Formula; Symmetry; Method; Remark; Energy of mixing ΔE_mix (reference states: In₃GaTe₄ and Al₃GaTe₄, both in space group I-42m) [meV/atom]
Al₂InGaTe₄; I222; PET-OMAD-S (machine-learned potential); doubtful: the cell and its end members may not have kept one structure; -41.19
AlIn₂GaTe₄; I222; PBE; doubtful: it includes the strain energy of another functional's geometry; 65.30